r²SCAN gives the 119Sn Mössbauer spectrum of Sr2Ag4AlSn3 (P-4m2) a mean IS (vs. CaSnO3 or SnO2) of 1.93 mm/s.